Calculated properties

compound  space group  expt.  functional  theoretical largest energy gap near the Fermi level [eV]  theoretical E_gap (HOMO-LUMO) [eV]
wurtzite ZnSe  P6_3mc, No. 186  band gap 2.8 eV (wurtzite)  HSE06@PBE  2.294  2.294